## the first transition state in the aqueous oxidation of the Ge-Ge bond of Ge(OGeH3)3-GeH3 (a cluster model of germanium under its native oxide) by H2O2, 3 further explicit waters, etchant at 1 mol/L, multistep oxidation; at this point: Ge-O forms and 2 H transfers
B3LYP-D4/C-PCM results
Ge-Ge distance (bond to the leaving group): 2.441 Å
magnitude of the imaginary frequency: 708 cm-1
Ge-O distance (forming bond): 2.108 Å
angle between the forming bond and the bond to the leaving group: 90 degrees

## clean (110) surface of tungsten, Cl atom (bonded to 3 W of the surface) of the adsorbed product of the step TiCl4 → TiCl3* + Cl*, at a coverage of 0.88/nm²
r2SCAN ΔSCF on r2SCAN+rVV10 geometries results
remark: not checked against measurements; the product may have lower forms
core-level Cl 2p3/2 binding-energy shift (relative to Cl bonded to Ti in gaseous TiCl4, after adding the adsorbate-free surface's work function): -1.54 eV
initial-state part of the Cl 2p3/2 shift (relative to Cl bonded to Ti in gaseous TiCl4, after adding the adsorbate-free surface's work function): 1.19 eV
final-state (screening) part of the Cl 2p3/2 shift (relative to Cl bonded to Ti in gaseous TiCl4, after adding the adsorbate-free surface's work function): -2.73 eV

## CH3C(CH)N* dissociating to CH2C(CH)N* + H* on Al/Cu-terminated θ-CuAl2(101)
optB88-vdW//rev-vdW-DF2 results
remark: not checked against measurements; the surface itself rearranges
reaction energy (each species adsorbed separately): 0.37 eV

## adsorbed 4-atom Mg cluster on hydroxylated monoclinic-phase HfO2(-111) carrying 2.3 terminal and 2.3 bridging OH per nm², non-reacted adsorption configuration
PBEsol results
remark: the same calculation in r2SCAN+rVV10 missed its lab check; may include a change of the surface itself
energy of the heaped or upright form less the flat-lying form: 0.31 eV

## isolated Ti adatom at the A-type step (square microfacet) of Ag(111)
transition-state theory on r2SCAN+rVV10 results
remark: this method missed its lab check on barriers; the adatom is metastable, as it's lower once it enters or rearranges the surface
rate per path of hopping along the step's foot (25 °C): 3.1e+08 s⁻¹
rate per path of hopping along the step's foot (100 °C): 2e+09 s⁻¹
rate per path of hopping along the step's foot (250 °C): 1.7e+10 s⁻¹
rate per path of hopping along the step's foot (400 °C): 5.4e+10 s⁻¹

## β-Si3N4(0001) with 6.0 NH2 and 6.0 NH per nm², etch step (*N)2(*NH)Zr(NH2) + HF(g) + H2O(g) → (*N)2(*NH)ZrF + H2O(g) + NH3(g) (HF replacing NH2, with H2O as the proton's relay; Zr in place of the reacting Si atom; the site also has a dative bond to *NH), 1.50 nm² cell
HSE06-D3(BJ)//r2SCAN+rVV10 results
remark: r2SCAN+rVV10 missed its lab check on barriers; a barrierless path may exist; a higher saddle may lie on the way; the saddle covers only a later part of the step; the saddle may be that of another motion
activation barrier (from an intermediate): 0.28 eV
transition-state energy (relative to the separated reactants): -2.10 eV
overall barrier (largest rise from any state to a later one, desorption included): 1.03 eV

## hydroxylated α-Al2O3(1-102) (4.1 terminal OH/nm², 4.1 bridging OH/nm²), band of the Al-O stretch of OH bonded to Al (one mode per cell) at the reacting site before the step O-H* + SiMe3(NMe2) → O-SiMe3* + HNMe2, cell area 1.2 nm²
rev-vdW-DF2 results
remark: such values missed their lab check in r2SCAN+rVV10
harmonic wavenumber: 647 cm-1

## Si(001)-(2×1) surface terminated with hydrogen except at the reaction site, band of the antisymmetric deformation of SiH3 bonded to Ge (mixed with the antisymmetric deformation of SiH3 bonded to Si; 2 modes per cell) at the reacting site after the step Si2H6(g) → SiH3* + SiH3* (at neighbouring atoms of two dimers in one row (bare Si and bare Ge)), cell area 2.4 nm²
PBEsol results
remark: not checked against measurements; the product may have lower forms
infrared intensity (per cell, field normal to the surface): 0.4 km/mol

## Mo (Im-3m), interstitial O paired with Cl substituting for Mo, 108-atom host supercell
RPBE on rescaled r2SCAN geometries results
remark: not checked against measurements; the interaction reaches far, so further shells and periodic images may matter
binding energy (of the most stable configuration found, positive if they attract): 1.817 eV

## ZrO2 (P42/nmc), sulfur incorporated on the oxygen sublattice, using elemental reference phases for the atomic chemical potentials
HSE06 results
remark: not checked against measurements
formation energy with Fermi level at valence band top (charge +2): -0.04 eV

## α-cristobalite SiO2(101) slab bearing 4.9 single silanols (≡Si-OH) per square nanometer of surface, gain peak (mostly the O-H stretch of weakly hydrogen-bonded OH bonded to Si; the lower in wavenumber of 2 such) in the infrared difference spectrum (after less before, reacting groups only, field normal to the surface, 20 cm-1 line width) of the step O-MoOCl3* + H2O → O-MoOCl2(OH)* + HCl (earlier: MoOCl4 binds at O-H and loses Cl as HCl), cell area 1.6 nm²
r2SCAN+rVV10 results
remark: not checked against measurements; the product may have lower forms
infrared intensity gained (per cell, as that of one line of the same height): 66 km/mol

## reaction Al(CH3)* → Al* + CH3* on Al-terminated γ-TiAl(110) precovered with 15.3 Al per nm², surface cell area 1.37 nm²
harmonic transition-state theory on optB88-vdW//rev-vdW-DF2 results
remark: the same calculation in rev-vdW-DF2 missed its lab check on clean surfaces' barriers
log10 of the forward rate constant in s⁻¹ (200 °C): 4.8
log10 of the forward rate constant in s⁻¹ (300 °C): 6.1
log10 of the forward rate constant in s⁻¹ (400 °C): 7.1
log10 of the backward rate constant in s⁻¹ (300 °C, per site at unit coverages): 5.9

## a-InGaZnO (In:Ga:Zn = 2:3:1), O atom (bonded to 3 In and 1 Zn; 2.43 Å from the defect) at interstitial H (charge -1; as H on metal; nearest metals Zn at 1.7 Å, Ga at 2.0 Å, In at 2.2 Å, In at 2.3 Å and Zn at 2.9 Å)
r2SCAN results
remark: not checked against measurements; a learned potential made the glass; usually not the lowest form at this charge; without the cell's charged background, about 0.2 eV higher per unit of positive charge; with the core hole its sign may differ
initial-state O 1s binding-energy shift (relative to its element's mean in the defect-free film): -0.14 eV
initial-state O 1s binding-energy shift (relative to the same atom without the defect): 0.15 eV

## As vacancy with added F near the Al2O3/As-terminated GaAs(001) interface, depth 0.7 Å in the GaAs, upper As-terminated (001) face against Al2O3, interface 1
HSE06 results
remark: one site in one model; the defect moves or rebonds away from this site; includes a wider rearrangement of the stack; its depth differs with its charge; not checked against measurements
binding energy (positive if bound) relative to interstitial F 8.9 Å into the GaAs (Fermi level at the VBM of GaAs): 4.06 eV

## AlN(10-10) with one OH on each surface Al atom and one H on each surface N atom, surface O atom (bonded to H and Al, and to Al of the adsorbate; donating an H bond to O; level with the adsorbate-free surface's top heavy atom) beside intact adsorbed AlMe2Cl, at a coverage of 1.08/nm²
r2SCAN ΔSCF on r2SCAN+rVV10 geometries results
remark: its lab check passed, but had no case like this; the surface is metastable, as it has a lower form
core-level O 1s binding energy (from the vacuum level of the adsorbate-free surface, calibrated to one measured line): 537.20 eV

## two-dimensional NbOBr2 monolayer with the NbOI2-type lattice, with -1% biaxial strain applied, after relaxing an initially polar structure
HSE06 on r2SCAN+rVV10 geometries results
remark: not checked against measurements
calculated band gap: 1.79 eV

## diamond-cubic Ge (Fd-3m), complex of a substitutional gallium dopant and interstitial fluorine, at the measured lattice, charge 0, atom: F with 1 Ge at 1.86 Å and 1 Ga at 1.93 Å, part of the defect
HSE06 ΔSCF on r2SCAN geometries results
remark: such values missed their lab check, which had only other elements; one k-point can split like atoms by about 0.3 eV
core-level F 1s binding-energy shift (relative to interstitial F at charge -1): 3.39 eV

## S-doped SiGe (F-43m, 7.3×10²⁰ cm⁻³, 3.12% of Ge sites substituted), chemically ordered alloy, ordered neutral dopants, lattice constants fixed at pristine r2SCAN values, dopant site symmetry -43m, SOC neglected
LAK on r2SCAN geometries results
remark: not checked against measurements; another form is close in energy, and other methods may prefer it; its carriers are neither clearly free nor bound
calculated mean energy of the impurity band in the gap (above the valence band edge): 1.01 eV
calculated bottom of the impurity band in the gap (above the valence band edge): 0.57 eV
calculated top of the impurity band in the gap (above the valence band edge): 1.17 eV
filling of the impurity band in the gap: 95 %
share on S of the impurity band in the gap: 15 %
share on S's neighbors of the impurity band in the gap: 38 %

## conversion of the ring species cyclo[C(CC)CCHCHCH]* to cyclo[C(CC)CCCHCH]* with release of H* onto Al/Ru-terminated RuAl(110)
harmonic transition-state theory on optB88-vdW//rev-vdW-DF2 results
remark: the same calculation in rev-vdW-DF2 missed its lab check on barriers
log10 of the forward rate constant in s⁻¹ (200 °C): 4.1
log10 of the forward rate constant in s⁻¹ (300 °C): 5.8
log10 of the forward rate constant in s⁻¹ (400 °C): 6.9
log10 of the backward rate constant in s⁻¹ (300 °C, per site at unit coverages): 6.0

## amorphous-phase La2Si2O7, reaction La-O + CH3OH → La-OCH3 + H-O of one molecule with one La-O bond, reaction at one typical 2.74 Å bond, where the attacked La has 7 O ligands and the departing O binds 4 La at 94°, 105° and 133° to that bond
r2SCAN on r2SCAN+rVV10 geometries results
remark: barely checked against measurements; a learned potential made the glass; other bonds change too; probably about 0.2 eV too low, to judge by coupled cluster on molecules; the search is unsure in glasses with a metal
transition-state energy (relative to the free gas and the empty glass): 2.13 eV
activation barrier (from the molecule's lowest state beside the bond): 0.21 eV

## perovskite SrZrO3 with 1 Ga for Zr and 1 Ta for Zr in 8 formula units, lowest arrangement found, stress-free, space group P-1, pseudocubic axes a ≤ b ≤ c
PBEsol results
remark: the same calculation in PBEsol on the r2SCAN+rVV10 structure missed its lab check
optical permittivity along a: 4.67
optical permittivity along b: 4.69
optical permittivity along c: 4.66

## formation of [Ru(C2H4NO2)2(H2O)2] and 2 H2O from [Ru(C2H4NO2)(H2O)4]⁺ and C2H4NO2⁻ in aqueous solution, ligand, in any protonation state: glycinate
DLPNO-CCSD(T)/CBS//B3LYP-D4 plus ωB97M-V/SMD solvation with no outer waters results
remark: the same calculation in ωB97M-V/SMD missed its lab check; the method's mean absolute error on like measurements is 9.5 log units
log10 of the binding constant at 25 °C: 17.2

## 4H-SiC (P63mc), S on C's site next to interstitial N, on the hexagonal site of C, net spin 1 μB at charge 0 and 0 μB at charge -1, in a metastable form at charge 0
DD-r2SCAN results
remark: one charge is never the lowest (negative U)
mass-weighted displacement ΔQ between the charge states (0/-1): 1.16 amu^½ Å
largest displacement of an atom between the charge states (0/-1): 0.09 Å

## Ga dangling bond back-bonded to three N atoms near the interface of SiO2 on the polar faces of GaN, 0.7 Å into the GaN from interface 1, the Ga face, (0001), of GaN against SiO2, total charge 0, reaction: Ga• + HF → Ga-F + H
LC-ωPBE results
remark: one path at one site in one model; not checked against measurements
reaction energy from separated reactants to separated products: 0.50 eV

## perovskite-type SrZrO3 with 1 Sr on the Zr sublattice and 1 vacancy on the O sublattice per 8 formula units, stress-free P1 cell, most stable ordering found, pseudocubic frame with a ≤ b ≤ c
r2SCAN+rVV10 results
remark: not checked against measurements; the cell is polar, so this may be a frozen ferroelectric's response; includes local shifts around the defects
ionic polarization from formal charges: 11.9 μC/cm²

## freestanding 6-cation-layer (100) slab cleaved from bulk C2/m β-Ga2O3, hkl for a 12.2 × 3.0 × 5.8 Å cell, 2×1 in-plane cell, +5 H2O per face per 35 Å²
r2SCAN+rVV10 results
remark: not checked against measurements; some molecules are loosely bound and turn easily; sensitive to the arrangement of H
mean bond length of O bound to 3 cations (at the face with the lower vacuum level): 1.93 Å
mean Bader charge of O bound to 3 cations (at the face with the lower vacuum level): -1.30 e
mean bond length of OH bound to 1 cation (at the face with the lower vacuum level): 1.93 Å
mean Bader charge of OH bound to 1 cation (at the face with the lower vacuum level): -0.67 e
mean bond length of OH bound to 3 cations (at the face with the lower vacuum level): 2.12 Å
mean Bader charge of OH bound to 3 cations (at the face with the lower vacuum level): -0.66 e

## reaction Ir(cod)(Cp)* → Ir(Cp)* + cod* on Ir(211) precovered with 5.5 H per nm², 1.82 nm² cell, cod: 1,5-cyclooctadiene
r2SCAN+rVV10//rev-vdW-DF2 results
remark: the same calculation in rev-vdW-DF2 missed its lab check on clean surfaces' barriers; an adsorbate's ring lies on the surface, and has nearly left its metal; the barrier may be far too high, as the path may not begin at the reactant's lowest pose; DFT didn't follow the whole path
activation barrier from the adsorbed reactant: 2.11 eV

## ZnInGaO4 (R3m), phosphorus incorporated on the zinc sublattice, ordered host, 1×10²⁰ defects per cm³ in charge state +3, excluding free-carrier scattering
PBEsol (partly with r2SCAN force constants) + T-matrix and Boltzmann transport results
remark: the same calculation in r2SCAN missed its lab check on dopants that give free carriers; the real, disordered material conducts heat much less well
mean phonon-defect scattering rate from the mass change alone (1.5 THz): 0.15 ns⁻¹

## partially F-exchanged GaN(10-10) (1.0 NH2 per nm² replaced by F), originally with one NH2 on each top Ga and one H on each top N, 0.99 nm² surface cell
rev-vdW-DF2//r2SCAN+rVV10 results
shift of the vacuum level from the unmodified surface (against the potential deep in the slab): 0.29 eV

## transition state of the gas-phase protolysis Ir(EtCp)(CO)2 + N2H4 → Ir(NH2NH)(CO)2 + EtCpH, singlet path; EtCpH: 1-ethylcyclopentadiene
ωB97X-D3(BJ) results
magnitude of the imaginary frequency: 296 cm-1
total Hirshfeld charge on the first reactant's atoms: 0.07 e

## Na-doped ZnTe (F-43m, 2.8×10²⁰ cm⁻³, 1.56% of Zn sites substituted), periodically repeated neutral impurity, at the pure host's r2SCAN+rVV10 lattice constants, SOC not included
LAK on r2SCAN geometries results
remark: not checked against measurements
Fermi level below the valence band edge (undoped host with as many holes in jellium): 0.102 eV

## the reaction RuF5* → RuF4* + F* on Ru/Si-terminated CsCl-type RuSi(110) precovered with 16.5 Ru per nm², 0.97 nm² cell
harmonic transition-state theory on r2SCAN+rVV10//rev-vdW-DF2 results
remark: the same calculation in rev-vdW-DF2 missed its lab check on clean surfaces' barriers; may be too fast, as any rise to the separated fragments isn't counted
log10 of the reaction probability per collision from the gas (300 °C): 0.0